Simulation summary

1. V9O17 (P1): r2SCAN+U mean Bader charge (V) 2.16 e, mean Bader charge (O) -1.15 e